First-principles data

With r²SCAN, we obtain for W2Co3Si (P63/mmc) a permittivity at 633 nm (ε1) of 3.4 and a permittivity at 633 nm (ε2) of 26.
With r²SCAN, we obtain for the Hf-Ti compound Hf3Ti (Pmm2) a permittivity at 633 nm (ε1) of 3.1 and a permittivity at 633 nm (ε2) of 30.
With r²SCAN, we obtain for YAu2ZnAl2 (P-3m1) a permittivity at 633 nm (ε1) of -8.0 and a permittivity at 633 nm (ε2) of 16.
With r²SCAN, we obtain for the Sr-Au-In compound SrAuIn3 (I4mm) a permittivity at 633 nm (ε1) of -6.5 and a permittivity at 633 nm (ε2) of 20.
With r²SCAN, we obtain for the Pd-In-Bi compound Pd5InBi (P4/mmm) a permittivity at 633 nm (ε1) of -14 and a permittivity at 633 nm (ε2) of 22.
With r²SCAN, we obtain for the Ta-Nb-Ru compound Ta14NbRu (Cmmm) a permittivity at 633 nm (ε1) of -3.0 and a permittivity at 633 nm (ε2) of 16.
With r²SCAN, we obtain for the Ag-Al compound Ag3Al (I4/mmm) a permittivity at 633 nm (ε1) of -13 and a permittivity at 633 nm (ε2) of 8.3.
Calculations on Sr4Au3Ge (strontium gold germanide) (Pmm2) with r²SCAN yield a permittivity at 633 nm (ε1) of -2.4 and a permittivity at 633 nm (ε2) of 10.
With r²SCAN, we obtain for Y3NiZn3Ge2 (P-62m) a permittivity at 633 nm (ε1) of 9.2 and a permittivity at 633 nm (ε2) of 18.
With r2SCAN+rVV10, we obtain for Bi3Sb (Pmm2) a permittivity at 633 nm (ε1) of -19 and a permittivity at 633 nm (ε2) of 46.
Calculations on the Sc-Mg-Hg compound Sc2MgHg (Fm-3m) with r²SCAN yield a permittivity at 633 nm (ε1) of 0.99 and a permittivity at 633 nm (ε2) of 14.
Calculations on Pd7Bi2Te2 (palladium bismuth telluride) (C2/m) with r²SCAN yield a permittivity at 633 nm (ε1) of -1.2 and a permittivity at 633 nm (ε2) of 19.
Calculations on MgAg7Ga2Sn2 (Cmmm) with r²SCAN yield a permittivity at 633 nm (ε1) of -19 and a permittivity at 633 nm (ε2) of 18.
Calculations on BaAgZn3 (Fmm2) with r²SCAN yield a permittivity at 633 nm (ε1) of -15 and a permittivity at 633 nm (ε2) of 18.
With r²SCAN, we obtain for Fe3Sn2Ge (P6/mmm) a permittivity at 633 nm (ε1) of -1.3 and a permittivity at 633 nm (ε2) of 16.
With r²SCAN, we obtain for Cu6GaSi (Pmm2) a permittivity at 633 nm (ε1) of -8.9 and a permittivity at 633 nm (ε2) of 5.3.
Calculations on Sb2SiTiZr4 (I4/mcm) with r²SCAN yield a permittivity at 633 nm (ε1) of 0.31 and a permittivity at 633 nm (ε2) of 15.
With r²SCAN, we obtain for the Sc-Mg-Rh-Ir compound Sc4MgRhIr2 (R-3m) a permittivity at 633 nm (ε1) of -5.2 and a permittivity at 633 nm (ε2) of 17.
Calculations on C2GaSbSc4 (P-6m2) with r²SCAN yield a permittivity at 633 nm (ε1) of -1.5 and a permittivity at 633 nm (ε2) of 15.
Calculations on Ba2Cu3AlGe4 (barium copper aluminum germanide) (P-4m2) with r²SCAN yield a permittivity at 633 nm (ε1) of 4.0 and a permittivity at 633 nm (ε2) of 10.
With r²SCAN, we obtain for TiIr (Cmcm) a permittivity at 633 nm (ε1) of 11 and a permittivity at 633 nm (ε2) of 29.
Calculations on the La-Pt-Ga compound La4PtGa12 (Im-3m) with r²SCAN yield a permittivity at 633 nm (ε1) of -9.0 and a permittivity at 633 nm (ε2) of 33.
With r²SCAN, we obtain for Ti2Ga (P63/mmc) a permittivity at 633 nm (ε1) of 1.2 and a permittivity at 633 nm (ε2) of 25.
Calculations on Y3NiIr2Al3 (P-62m) with r²SCAN yield a permittivity at 633 nm (ε1) of -1.6 and a permittivity at 633 nm (ε2) of 23.
Calculations on Sb5Sc6Te (C2/m) with r2SCAN+rVV10 yield a permittivity at 633 nm (ε1) of 9.9 and a permittivity at 633 nm (ε2) of 14.
Calculations on La2MgAg4Sn3 (P-4m2) with r²SCAN yield a permittivity at 633 nm (ε1) of 1.7 and a permittivity at 633 nm (ε2) of 18.
With r2SCAN+rVV10, we obtain for AsSeSn2 (I41/amd) a permittivity at 633 nm (ε1) of 7.8 and a permittivity at 633 nm (ε2) of 40.
With r²SCAN, we obtain for BaRuRhGe2 (barium ruthenium rhodium germanide) (I-4m2) a permittivity at 633 nm (ε1) of 4.9 and a permittivity at 633 nm (ε2) of 14.
Calculations on the La-Sn compound LaSn2 (Cmmm) with r²SCAN yield a permittivity at 633 nm (ε1) of -3.4 and a permittivity at 633 nm (ε2) of 17.
With r²SCAN, we obtain for Ag8AuF6 (silver gold fluoride) (P-3) a permittivity at 633 nm (ε1) of 4.1 and a permittivity at 633 nm (ε2) of 2.9.
Calculations on the Sc-Ni-Zn compound ScNiZn2 (Cmcm) with r²SCAN yield a permittivity at 633 nm (ε1) of -0.74 and a permittivity at 633 nm (ε2) of 19.
With r²SCAN, we obtain for the Sc-Pd-Zn compound Sc2PdZn16 (R3m) a permittivity at 633 nm (ε1) of -0.51 and a permittivity at 633 nm (ε2) of 20.